[r²SCAN+rVV10] bare β-Ga2O3(010), surface O atom (bonded to 2 Ga, and to Hf of the adsorbate; 0.1 Å below the adsorbate-free surface's top heavy atom; one of 2 alike) beside reacted HfCl4 (split into Cl3Hf (on Ga and O) and Cl (on Ga)), coverage 0.73 per nm² (remark: the surface is metastable, as it has a lower form; other products may be lower): minimum O–Ga bond length = 1.84 Å, maximum bond distance r_max(O–Ga) = 2.01 Å, distance from surface O to the bonded Hf atom of the adsorbate = 2.09 Å